Compound  Case  Theory  Remark  Result
Cl-precovered Ir(111) (7.8 × 10¹⁴ Cl cm⁻²): H2* → 2 H*  surface cell area 1.03 nm²  harmonic transition-state theory on r2SCAN+rVV10//rev-vdW-DF2  the same calculation in rev-vdW-DF2 missed its lab check on clean surfaces' barriers; the search may have missed a lower arrangement of the layer; no saddle was found on the path  decadic logarithm of the forward rate coefficient in s⁻¹ at 200 °C 11.6; decadic logarithm of the forward rate coefficient in s⁻¹ at 300 °C 11.9; decadic logarithm of the forward rate coefficient in s⁻¹ at 400 °C 12.2; lg(k_rev/s⁻¹) at 300 °C, site-normalised, unit coverages 11.6; base-10 logarithm of the reaction probability per incident gas molecule at 300 °C, if not blocked by the layer -0.6
cyclo[CCH(O)CH2CH2CCHCH2CH2]_ad + O_ad → cyclo[CCH(O)CH2CH2CCHCHCH2]_ad + OH_ad on the (100) surface of Rh  -  harmonic transition-state theory on rev-vdW-DF2  this method missed its lab check on barriers; a lower path, on which other bonds change too, may exist  base-10 logarithm of the per-site forward rate constant in s⁻¹ at 200 °C and unit coverages -0.9; base-10 logarithm of the per-site forward rate constant in s⁻¹ at 300 °C and unit coverages 1.5; base-10 logarithm of the per-site forward rate constant in s⁻¹ at 400 °C and unit coverages 3.2; lg(k_rev/s⁻¹) at 300 °C, site-normalised, unit coverages -3.4
N2H4* dissociation to NH2NH* and H* on the Mo(321) surface at a Cp precoverage of 2.4 nm⁻²  surface cell area 1.67 nm²  harmonic transition-state theory on r2SCAN+rVV10//rev-vdW-DF2  the same calculation in rev-vdW-DF2 missed its lab check on clean surfaces' barriers; the layer has a lower arrangement that the search missed  decadic logarithm of the forward rate coefficient in s⁻¹ at 200 °C 10.3; decadic logarithm of the forward rate coefficient in s⁻¹ at 300 °C 10.8; decadic logarithm of the forward rate coefficient in s⁻¹ at 400 °C 11.1; lg(k_rev/s⁻¹) at 300 °C, site-normalised, unit coverages 1.1
reaction Ru(Me-amd)2(CO)2* → Ru(CH3NC(CH3)NCH2)(Me-amd)(CO)2* + H* on Ru(0001) precovered with 5.0 O per nm²  1.59 nm² cell, Me-amd: N,N'-dimethylacetamidinate  harmonic transition-state theory on rev-vdW-DF2  this method missed its lab check on clean surfaces' barriers; may be too fast, as any rise to the separated fragments isn't counted  decadic logarithm of the forward rate coefficient in s⁻¹ at 200 °C 9.0; decadic logarithm of the forward rate coefficient in s⁻¹ at 300 °C 9.7; decadic logarithm of the forward rate coefficient in s⁻¹ at 400 °C 10.2